Simulation summary

BN (#216), Ni_{B} center, charge 0, spin 3/2, about Td symmetry, nucleus: B with 4 N at 1.55 to 1.56 Å, 5.12 Å from the atom with the most spin, mean of 12 alike by hybrid DFT (HSE06) (remark: in a test radical the isotropic part was over 25% off the all-electron value) → isotropic ¹¹B hyperfine coupling a 0.22 MHz, axial ¹¹B hyperfine coupling b (A∥ = a + 2b) 0.20 MHz